* corundum (alumina), magnesium substitutional on aluminum complexed with a calcium substitutional on aluminum, charge -1, spin 1/2, about C1 symmetry, nucleus: Al with 6 O at 1.82 to 1.98 Å, 1.92 Å from the atom with the most spin: PBEsol on HSE06 geometries (remark: the isotropic part lacks core polarization) isotropic component of the aluminum-27 hyperfine interaction -13.5 MHz, b(²⁷Al) = (A∥ − A_iso)/2 0.68 MHz
* Mn at the Σ7 (321)[-111] symmetric tilt grain boundary in fcc Cu, substituting for Cu, 4.18 solute atoms per nm²: r2SCAN + Landauer transport (remark: this method missed its lab check on pure metals' clean boundaries; the solute changed the boundary's structure; the functionals differ widely on the added resistance; what a magnetic solute adds depends strongly on the functional; may not be converged) excess specific resistance relative to the clean boundary 0.049 fΩ m², AR 0.206 fΩ m², mean electron reflection probability 19.1 %, Landauer G/A 0.9261 ×10¹⁵ S/m²
* reduced-density amorphous SiO2, reaction Si-O + HCl → Si-Cl + H-O of one molecule with one Si-O bond, for one representative 1.62 Å Si–O bond, attacked Si coordinated by 4 O, leaving O by 2 Si, Si–O–Si angle 123°: transition-state theory on r2SCAN+rVV10 (remark: not checked against measurements; the glass is a bond-switching model; rough, as the saddle's unstable mode wasn't resolved; no tunnelling or back reaction) log₁₀(k0/s⁻¹) at 900 °C, with the zero-point term absorbed into the prefactor k0 10.7
* hydroxylated (-111)-oriented monoclinic HfO2 surface with 2.3 × 10¹⁴ terminal and 2.3 × 10¹⁴ bridging OH per cm², band of the symmetric C-H stretch of CH3 bonded to C (one mode per cell) at the reacting site after the step O-H* + Ru(EtCp)(dmpd) → O-Ru(EtCp)* + Hdmpd (dmpd = 2,4-dimethylpentadienyl), 1.3 nm² supercell: rev-vdW-DF2 (remark: such values missed their lab check in r2SCAN+rVV10; the product may have lower forms) ω_harm 2930 cm-1
* amorphous GaZnO_x (Ga/Zn = 1/1), O atom (bonded to 2 Ga and 1 Zn; 2.89 Å from the defect) at interstitial H (charge -1; as H on metal; nearest metals Ga at 1.6 Å, Ga at 2.5 Å, Zn at 2.7 Å, Ga at 2.8 Å and Zn at 3.0 Å): DFT-r2SCAN (remark: not checked against measurements; a learned potential made the glass; usually not the lowest form at this charge; includes a lasting rearrangement of the glass; without the cell's charged background, about 0.2 eV higher per unit of positive charge; with the core hole its sign may differ) initial-state oxygen 1s core-electron binding energy minus its mean value in the film without defects -0.25 eV, defect-induced initial-state shift in the O 1s binding energy of the same atom 0.21 eV
* orthorhombic RhSi (rhodium silicide) [Pnma, no. 62], cadmium substitutional on silicon: optB86b-vdW on r2SCAN geometries (remark: not checked against measurements) Cd impurity formation energy, referenced to bulk Cd and bulk Si 2.56 eV
* V_Ga near the Al2O3/In0.5Ga0.5As(001) interface with As termination, 5.4 Å deep in In0.5Ga0.5As, measured from interface 1 (upper As-terminated (001) face of In0.5Ga0.5As against Al2O3), 4 As neighbours: HISS (remark: one site in one model; not converged with the cell's size; the same calculation in HSE06 missed its lab check) disproportionation energy U_eff for 2 D^q → D^(q+1) + D^(q−1), q = -2 0.03 eV
* hexagonal SiC (silicon carbide) [P6_3mc, no. 186], Mg on Si's site at the C core of the Frank partial of vacancy type, 4H polytype, b = 1/4[0001], u = ⟨11-20⟩, stacking-fault plane (0001), lowest-energy core model found, linear defect density 1 per 12.3 Å: HSE06 on r2SCAN geometries (remark: not checked against measurements) Fermi level above the bulk VBM at which the defect in the bulk changes between charge states 0 and -1 0.67 eV, Fermi level above the bulk VBM at which the defect in the bulk changes between charge states -1 and -2 1.15 eV
* a-In–Ga–Zn–O with cation ratio In:Ga:Zn = 1:4:1, Ga atom (with a share of the trapped electrons; neighbours O at 1.90, 1.91 and 1.93 Å; nearest metal In at 2.68 Å; 3.85 Å from the defect) at interstitial H (charge -1; as a hydroxyl; nearest metals Ga at 2.5 Å, In at 2.7 Å, In at 2.8 Å, In at 3.2 Å and Ga at 3.2 Å): DFT-r2SCAN (remark: not checked against measurements; a learned potential made the glass; metals trap two of the electrons, and in HSE06 such forms are almost never as stable as charge +1; without the cell's charged background, about 0.2 eV higher per unit of positive charge; with the core hole its sign may differ) initial-state gallium 1s core-electron binding energy minus its mean value in the film without defects -0.60 eV, defect-induced initial-state shift in the Ga 1s binding energy of the same atom -0.55 eV
* amorphous In-Ga-Zn oxide (In:Ga:Zn = 3:2:1), In atom (with a share of the trapped electrons; neighbours O at 2.05, 2.23, 2.25 and 2.27 Å; nearest metal Ga at 2.84 Å; 1.78 Å from the defect) at an O vacancy with one H 2.0 Å away (charge -1; as H on metal; the missing O was bonded to 3 In and 1 Ga; the metals nearest to the vacant site are Ga at 1.8 Å, In at 1.8 Å, In at 2.2 Å, In at 2.4 Å and Ga at 3.8 Å): r2SCAN ΔSCF (remark: not checked against measurements; a learned potential made the glass; it may ionize in a larger cell; metals trap two of the electrons, and in HSE06 such forms are almost never as stable as charge +1; without the cell's charged background, about 0.2 eV higher per unit of positive charge) In 3d XPS binding energy shift vs. the mean over In atoms in the defect-free film -0.71 eV
* amorphous Ga-Zn oxide (Ga:Zn = 1:5), O atom (bonded to 4 Zn at 1.94 to 2.12 Å), defect-free, quenched sample 7: DFT-r2SCAN (remark: such values missed their lab check; a learned potential made the glass) ¹⁷O C_Q -2.41 MHz, electric-field-gradient (EFG) asymmetry η 0.44
* Co at the Σ3 (112)[1-10] symmetric tilt grain boundary in fcc Ir, substituting for Ir, 2.76 solute atoms per nm²: r2SCAN + Landauer transport (remark: this method missed its lab check on pure metals' clean boundaries; the functionals differ widely on the added resistance; what a magnetic solute adds depends strongly on the functional; the functionals differ on the solute's moment; may not be converged) AR_↑ 1.45 fΩ m², spin-down specific resistance 1.31 fΩ m²